Simulation summary

Task: estimate the r²SCAN+rVV10 and r²SCAN result for trithallium lead pentabromide in P2₁2₁2₁.
Answer: highest thickness-shear piezoelectric coupling K² 0.1 %, largest effective e_31 of a substrate-clamped film 0.08 C m⁻² and maximum piezoelectric energy-harvesting figure of merit (FOM) 0.03 GPa

Q: What does r²SCAN and PBEsol+U give for Na₁₀EuSn₁₂ in I4̄3m?
A: The highest thickness-shear piezoelectric coupling K² is 0.9 %, the largest effective e_31 of a substrate-clamped film is 0.16 C m⁻² and the maximum piezoelectric energy-harvesting figure of merit (FOM) is 0.14 GPa.